First-principles data

| Crystal | Symmetry | System | Functional | Result |
|---|---|---|---|---|
| Ni4SiHf3 | Pm | - | GGA-PBEsol | electronic density of states near the Fermi level (within about 0.2 eV) 0.586 states/eV per atom |
| Nb<sub>3</sub>Mo<sub>2</sub>N<sub>5</sub> | C2/m | - | GGA-PBE | electronic density of states near the Fermi level (within about 0.2 eV) 0.495 states/eV per atom |
| Li<sub>4</sub>BaSe<sub>2</sub>I<sub>2</sub> | P4/mmm | - | PBE+D3 | Debye characteristic temperature from elastic data 179.7 K |
| WNbS2Se2 | P3m1 | - | optB88-vdW | elastic stiffness coefficient c<sub>33</sub> 52.22 GPa; elastic stiffness coefficient c<sub>44</sub> 8.37 GPa; Poisson's ratio (Voigt–Reuss–Hill average) 0.274 |
| HfZr<sub>2</sub>C<sub>3</sub> | P-3m1 | on the lattice of HfTa2C3 | GGA-PBE | out-of-plane (c-axis) ρλ product 28.20 10⁻¹⁶ Ω m² |
| ZrNbF<sub>6</sub> | Fm-3m | on the lattice of ZrVF6 | PBE+U | electronic density of states near the Fermi level (within about 0.2 eV) 1.027 states/eV per atom |
| ordered Sn<sub>0.25</sub>Si<sub>0.75</sub>O<sub>2</sub> | Pmmm | -1% biaxial strain in the (001) plane | rigid-ion Morse (force field) | mean atomic volume 9.1 Å³ per atom |
| KBiHf<sub>2</sub>O<sub>6</sub> | Pmm2 | - | HSE06@PBE | calculated energy gap 4.93 eV |